Computed values

S-site Te (next to 2 Cd and 2 Hg) in ZnHgCd2S4 [P-4m2, No. 115] (1 in every 16 substituted) was studied in vdW-DF2, where its theoretical widest gap near the Fermi level equals 0.296 eV and its theoretical gap between filled and empty levels equals 0.296 eV.

A neutral Ar interstitial defect in Sn2SrTe3 [Pmc2_1, No. 26] (calculated in a cell of 24 atoms) was studied in TASK, where its theoretical widest gap near the Fermi level equals 1.170 eV and its theoretical gap between filled and empty levels equals 1.170 eV.

Within HISS, a nanosheet of TlCaBr3 is found to have a theoretical widest gap near the Fermi level of 5.069 eV and a theoretical gap between filled and empty levels of 5.069 eV.

Within r²SCAN+SOC, CoAuO2 [P6_3/mmc, No. 194] is found to have a theoretical widest gap near the Fermi level of 0.500 eV and a theoretical gap between filled and empty levels of 0.500 eV.